First-principles data

| Crystal | Symmetry | Theory | Result |
|---|---|---|---|
| tetragonal BaCN2 | - | a calculation of effective masses (r2SCAN on HSE06's structure, without spin-orbit coupling) | m_h* along the lightest direction 0.74 mₑ; maximum eigenvalue of the hole effective-mass tensor 5.59 mₑ; splitting between the top two valence bands at the VBM 0.51 eV; minimum interband spacing to the next-higher band over near-edge electron states 2.21 eV; minimum splitting between the top two valence bands near the VBM 0.29 eV |
| cubic Li-Tb-Al compound Li2TbAl | Fm-3m, No. 225 | DFT-PBEsol | ΔE_f -0.17 eV per atom |